Within PBEsol, Sn4GeSi3 in Pmm2 (+2.4% biaxial strain in the (010) plane) is found to have a volume of 28.1 Å³/atom.